r2SCAN+rVV10 predicts that C6H12ClCuNO5 in Cc has an elastic constant C46 of -6.8 GPa.
r2SCAN+U gives Li2Cu5Si4O14 in P-1 a Cu 3d PDOS per atom integrated over occupied states of 9.2, a Cu 3d-band center vs. VBM (occupied states) of -3.18 eV, a Si 3p PDOS per atom integrated over occupied states of 0.9, a Si 3p-band center vs. VBM (occupied states) of -4.60 eV, an O 2p PDOS per atom integrated over occupied states of 5.2 and an O 2p-band center vs. VBM (occupied states) of -3.03 eV.
r2SCAN meta-GGA predicts that Ta2FeB2 in P4/mbm has a shear modulus of 182 GPa, an E of 448 GPa, a ν of 0.23, a crystallographic density D_x of 13 g/cm3, a bulk modulus under hydrostatic loading of 272 GPa and a Ranganathan–Ostoja-Starzewski anisotropy index of 0.44.
r2SCAN meta-GGA gives Mn2FeS4 in Imma an average Bader volume per Mn atom of 11.8 Å^3, an average Bader volume per Fe atom of 10.0 Å^3 and an average Bader volume per S atom of 24.1 Å^3.
r2SCAN meta-GGA predicts that Ba2Ga2Ge2As in C2/m has a real dielectric function ε_1(633 nm) of 5.5 and an imaginary relative permittivity (2nk) at 633 nm of 14.
r2SCAN meta-GGA gives CuAu-type In0.5Ga0.5P a Ga quadrupolar coupling constant C_Q (absolute value) of 6.33 MHz, a max. NQR freq. (Ga) of 3.17 MHz, a principal EFG component V_zz at the P site of -1.43 ×10²¹ V/m² and a (V_xx − V_yy)/V_zz at the P site of 0.60.
r2SCAN meta-GGA gives 193Ir Mössbauer spectroscopy of Na3Hg2IrO6 in C2/m an iridium isomer shift referenced to metallic iridium of 0.20 mm/s.
r2SCAN meta-GGA predicts that Y2Pd4InGe3 in P-4m2 has an Y-4d N(E_F) per eV per Y atom of 0.73, a Pd-4d N(E_F) per eV per Pd atom of 0.31, an In-5s N(E_F) per eV per In atom of 0.048, an In-5p N(E_F) per eV per In atom of 0.31, a Ge-4s N(E_F) per eV per Ge atom of 0.039 and a Ge-4p N(E_F) per eV per Ge atom of 0.46.